Compound, Case, Functional, Voronoi spin population of the atom [electrons]
Si, "aluminum–nitrogen defect pair (Al(Si)–N(Si)), charge -1, spin 1/2, about Cs symmetry, nucleus: Si with 4 Si at 2.35 to 2.36 Å, 3.75 Å from the atom with the most spin, mean of 2 alike", PBEsol on HSE06 geometries, 0.035